{"formula": "GaAl₂C", "sg": "#164", "xc": "G0W0@r2SCAN", "τ_e at 2 eV (G₀W₀) [fs]": 9.7, "G0W0 electron inelastic mean free path at 2 eV [nm]": 8.0, "G0W0 electron inelastic mean free path at 5 eV [nm]": 2.1, "quasihole lifetime at 2 eV from one-shot GW [fs]": 18.3, "hole IMFP at 2 eV (G0W0) [nm]": 7.9}
{"formula": "Ag2HgAl2", "sg": "I4/mmm", "xc": "G0W0@r2SCAN", "τ_e at 2 eV (G₀W₀) [fs]": 11.4, "G0W0 electron inelastic mean free path at 2 eV [nm]": 13.2, "G0W0 electron inelastic mean free path at 5 eV [nm]": 3.7, "quasihole lifetime at 2 eV from one-shot GW [fs]": 11.5, "hole IMFP at 2 eV (G0W0) [nm]": 13.0}
{"formula": "AgHg₃", "sg": "#187", "xc": "G0W0@r2SCAN", "τ_e at 2 eV (G₀W₀) [fs]": 14.7, "G0W0 electron inelastic mean free path at 2 eV [nm]": 18.5, "G0W0 electron inelastic mean free path at 5 eV [nm]": 3.8, "quasihole lifetime at 2 eV from one-shot GW [fs]": 11.0, "hole IMFP at 2 eV (G0W0) [nm]": 11.0}
{"formula": "Sc₃Zr₅Ti", "sg": "#189", "case": "start: r²SCAN", "xc": "G0W0@r2SCAN", "τ_e at 2 eV (G₀W₀) [fs]": 5.8, "G0W0 electron inelastic mean free path at 2 eV [nm]": 0.9, "quasihole lifetime at 2 eV from one-shot GW [fs]": 2.2, "hole IMFP at 2 eV (G0W0) [nm]": 0.6, "G0W0 electron inelastic mean free path at 5 eV [nm]": 0.3}